crystal  space group  system  method  remark  result
Cr₅BSi₃  P6₃/mcm  substitutional Ti impurity at the Cr site (Ti_Cr) (8-fold site), 1 of 20 replaced  PBEsol+DMFT  -  largest long-lived d-shell local moment in the paramagnetic state 0.558 μ_B; maximum instantaneous local moment of a d shell 1.958 μ_B
Cr₂Hf₃C₂N₃  R3m  substitutional S impurity at the N site (S_N) (site 1 of 3), 1 of 12 replaced  PBEsol+DMFT  -  largest long-lived d-shell local moment in the paramagnetic state 2.050 μ_B; maximum instantaneous local moment of a d shell 2.613 μ_B
Pt₃MnSb₈  R-3  -  PBEsol+DMFT  not the ground state  largest long-lived d-shell local moment in the paramagnetic state 2.896 μ_B; maximum instantaneous local moment of a d shell 3.141 μ_B
Co₃Zr₂Si₄  P2₁/c  -  PBEsol+DMFT  -  largest long-lived d-shell local moment in the paramagnetic state 0.115 μ_B; maximum instantaneous local moment of a d shell 1.357 μ_B
SnFeLaSrO₆  Pc  neutral O-site vacancy (V_O) (site 4 of 6), cell size N_atoms = 40  PBEsol+DMFT  not the ground state  largest long-lived d-shell local moment in the paramagnetic state 4.700 μ_B; maximum instantaneous local moment of a d shell 4.728 μ_B
KMnF4  P21/c  (010) surface, 11.5 Å film  PBEsol+DMFT  -  largest long-lived d-shell local moment in the paramagnetic state 3.928 μ_B; maximum instantaneous local moment of a d shell 3.979 μ_B
Ni₄PdS₈  F-43m  -  PBEsol+DMFT  -  largest long-lived d-shell local moment in the paramagnetic state 0.073 μ_B; maximum instantaneous local moment of a d shell 1.113 μ_B; quasiparticle mass enhancement 1/Z 1.108
Ba2CaRuO6  I4/m  -  PBEsol+DMFT  not the ground state  largest long-lived d-shell local moment in the paramagnetic state 1.364 μ_B; maximum instantaneous local moment of a d shell 2.064 μ_B
CrMo₇N₈  P3m1  substitutional W impurity at the Mo site (W_Mo) (site 3 of 3), 1 of 14 replaced  PBEsol+DMFT  -  largest long-lived d-shell local moment in the paramagnetic state 0.450 μ_B; maximum instantaneous local moment of a d shell 1.912 μ_B
GaMnSi  I4/mmm  neutral Ga-site vacancy (V_Ga), cell size N_atoms = 30  PBEsol+DMFT  -  largest long-lived d-shell local moment in the paramagnetic state 0.366 μ_B; maximum instantaneous local moment of a d shell 1.867 μ_B
Co₈V  I4/mmm  -  PBEsol+DMFT  -  largest long-lived d-shell local moment in the paramagnetic state 0.477 μ_B; maximum instantaneous local moment of a d shell 1.859 μ_B; quasiparticle mass enhancement 1/Z 1.802
Co₂LaSiP  I4mm  neutral Si-site vacancy (V_Si), cell size N_atoms = 25  PBEsol+DMFT  -  largest long-lived d-shell local moment in the paramagnetic state 0.338 μ_B; maximum instantaneous local moment of a d shell 1.424 μ_B
PtSn₃S₇Te  R3m  substitutional Cr impurity at the Pt site (Cr_Pt), 1 of 4 replaced  PBEsol+DMFT  -  largest long-lived d-shell local moment in the paramagnetic state 3.078 μ_B; maximum instantaneous local moment of a d shell 3.308 μ_B
Al₄Fe₂Sc  I4/mmm  substitutional Zn impurity at the Al site (Zn_Al), 1 of 16 replaced  PBEsol+DMFT  -  largest long-lived d-shell local moment in the paramagnetic state 1.236 μ_B; maximum instantaneous local moment of a d shell 2.058 μ_B
SnRu₂Cr  R-3m  substitutional vanadium impurity at the Cr site, 1 of 8 replaced  PBEsol+DMFT  -  largest long-lived d-shell local moment in the paramagnetic state 2.831 μ_B; maximum instantaneous local moment of a d shell 3.190 μ_B
Mn₂SrC₂  I4/mmm  (100)-oriented surface, film 3.5 angstroms in thickness  PBEsol+DMFT  -  largest long-lived d-shell local moment in the paramagnetic state 1.261 μ_B; maximum instantaneous local moment of a d shell 2.206 μ_B; quasiparticle mass enhancement 1/Z 2.520
NaH3Co2Mo2O10  C2/m  -  PBEsol+DMFT  -  largest long-lived d-shell local moment in the paramagnetic state 2.840 μ_B; maximum instantaneous local moment of a d shell 2.871 μ_B
Fe2Pd8Ag  C2/m  (100) surface, 6.6 Å film  PBEsol+DMFT  -  largest long-lived d-shell local moment in the paramagnetic state 3.174 μ_B; maximum instantaneous local moment of a d shell 3.253 μ_B
VB₂F₈  C2/m  neutral interstitial F (Fᵢ), cell size N_atoms = 33  PBEsol+DMFT  -  largest long-lived d-shell local moment in the paramagnetic state 2.988 μ_B; maximum instantaneous local moment of a d shell 3.007 μ_B
VNb₄TaN₆  R3  -  PBEsol+DMFT  -  largest long-lived d-shell local moment in the paramagnetic state 0.151 μ_B; maximum instantaneous local moment of a d shell 1.672 μ_B
CoFe₃Nb₂  R-3m  substitutional Ni impurity at the Co site (Ni_Co), 1 of 4 replaced  PBEsol+DMFT  -  largest long-lived d-shell local moment in the paramagnetic state 0.923 μ_B; maximum instantaneous local moment of a d shell 2.038 μ_B
RhMnCaP₂  I-4m2  neutral Rh-site vacancy (V_Rh), cell size N_atoms = 25  PBEsol+DMFT  -  largest long-lived d-shell local moment in the paramagnetic state 0.669 μ_B; maximum instantaneous local moment of a d shell 2.024 μ_B
NaBa3Ru2O9  P-3m1  neutral Na-on-Ba antisite (site 1 of 2), 30-atom cell  PBEsol+DMFT  -  largest long-lived d-shell local moment in the paramagnetic state 1.634 μ_B; maximum instantaneous local moment of a d shell 2.208 μ_B
CaNi5  P6/mmm  neutral Ca vacancy, 36-atom cell  PBEsol+DMFT  -  largest long-lived d-shell local moment in the paramagnetic state 0.413 μ_B; maximum instantaneous local moment of a d shell 1.024 μ_B
K2PdO2  Cmc21  Ba substituting for K (18-fold site), 1 in 12  PBEsol+DMFT  -  largest long-lived d-shell local moment in the paramagnetic state 0.394 μ_B; maximum instantaneous local moment of a d shell 0.907 μ_B
Fe₄CaSb₁₂ skutterudite  -  substitutional Si impurity at the Sb site (Si_Sb), 1 of 24 replaced  PBEsol+DMFT  -  largest long-lived d-shell local moment in the paramagnetic state 0.832 μ_B; maximum instantaneous local moment of a d shell 1.815 μ_B
modified-fluorite RuO₂  -  -  PBEsol+DMFT  -  largest long-lived d-shell local moment in the paramagnetic state 0.526 μ_B; maximum instantaneous local moment of a d shell 1.676 μ_B
CuC₄N₂H₄Cl₂  C2/m  two-dimensional structure, 1-layer slab  PBEsol+DMFT  -  largest long-lived d-shell local moment in the paramagnetic state 0.757 μ_B; maximum instantaneous local moment of a d shell 0.886 μ_B
Rh₅MnSe₈  I-4m2  substitutional P impurity at the Se site (P_Se) (next to 4 Rh), 1 of 16 replaced  PBEsol+DMFT  -  largest long-lived d-shell local moment in the paramagnetic state 4.022 μ_B; maximum instantaneous local moment of a d shell 4.122 μ_B
wolframite-type NbScO₄  P2/c  -  PBEsol+DMFT  -  largest long-lived d-shell local moment in the paramagnetic state 0.000 μ_B; maximum instantaneous local moment of a d shell 1.352 μ_B
Cu₂Ti  Fd-3m  substitutional Ta impurity at the Ti site (Ta_Ti), 1 of 8 replaced  PBEsol+DMFT  -  largest long-lived d-shell local moment in the paramagnetic state 0.961 μ_B; maximum instantaneous local moment of a d shell 1.853 μ_B
Fe₂CaSi₂  I4/mmm  -  PBEsol+DMFT  -  largest long-lived d-shell local moment in the paramagnetic state 1.156 μ_B; maximum instantaneous local moment of a d shell 2.014 μ_B